C₂₂H₁₄N₂ (P2₁/c, No. 14), 2 GPa by HSE06+D3(BJ) → calculated E_gap 2.71 eV
S4 Sn3 Te2 (P3m1, No. 156), biaxially strained by -1% in the (0001) plane by HSE06+D3(BJ) → calculated E_gap 0.00 eV
Ba1 Cu2 Mg1 P2 (P-3m1, No. 164) by HSE03 → calculated E_gap 0.00 eV
Mg2 Sn1 Te4 (I-42m, No. 121) by GW (G₀W₀@PBE) → calculated E_gap 2.00 eV
Mn3 Ni5 (Cmmm, No. 65), +1% [010] uniaxial strain by r2SCAN → calculated E_gap 0.00 eV
C5H10N2O7P2 (P-1), at 6 GPa by HSE06+D3 → calculated E_gap 6.21 eV
Al3 La1 Mg4 (P4/mmm, No. 123) by HSE06 → calculated E_gap 0.00 eV
B1 Ga1 P2 (P3m1, No. 156), biaxially strained by -1.6% in the (11-20) plane by LDA → calculated E_gap 0.00 eV
Br1 Fe1 N3 O3 (P6₃mc, No. 186), 2 GPa by HSE06+D3 → calculated E_gap 2.39 eV
YCu2GeP (I4mm) by HISS → calculated E_gap 0.00 eV
Ba2 Br1 C1 I1 N1 P1 (Pm, No. 6) by DD-r2SCANH → calculated E_gap 4.57 eV
Ga1 In3 Se4 (R3m, No. 160), biaxially strained by +1% in the (0001) plane by rev-vdW-DF2 → calculated E_gap 0.00 eV
Sr₂AlNbO₆ (strontium aluminum niobate) (P4/mmm, No. 123), -2% [001] uniaxial strain by HSE06 → calculated E_gap 1.84 eV
Ti5MoFe6 (Immm), +1.2% uniaxial strain along [100] by r2SCAN (remark: doubtful) → calculated E_gap 0.00 eV
In2Mg2O5 (P-3m1) by r2SCAN+rVV10 → calculated E_gap 2.59 eV
Al1 O3 Si1 (P-31m, No. 162), biaxially strained by +0.5% in the (0001) plane by GW (G₀W₀@r2SCAN) → calculated E_gap 8.05 eV
Bi1 Pb1 Te3 (P-31m, No. 162), in the unit cell of GeBiTe₃ by r2SCAN → calculated E_gap 0.00 eV
Al1 Au1 Cu2 Mg4 (C2/m, No. 12), +2.25% shear, axes [100] and [010] by LDA → calculated E_gap 0.00 eV
In7 Pt4 Rh2 Sn1 (Pm, No. 6), +1.6% uniaxial deformation along [100], cell otherwise fixed by HSE06 → calculated E_gap 0.00 eV
FeRh2Al3 (P4/mmm) by HSE12s → calculated E_gap 0.00 eV
Al4 N3 Sb1 (P-4m2, No. 115) by BEEF-vdW → calculated E_gap 0.00 eV
Pd1 Te5 (C2/m, No. 12), biaxially strained by +2% in the (001) plane by PBEsol (remark: doubtful: it relaxed to a cell whose proportions differ from the given one's by over 8%) → calculated E_gap 0.00 eV
1T-palladium diselenide (P-3m1, No. 164), +2.4% uniaxial deformation along [0001], cell otherwise fixed by LDA → calculated E_gap 0.00 eV [measured: PdSe2 (orthorhombic, Pbca): band gap = 0.4 eV (polycrystal, thermal gap, p-type)]
Ge3 N8 Si3 (R3, No. 146), biaxially strained by -0.75% in the (0001) plane by DD-r2SCANH → calculated E_gap 5.32 eV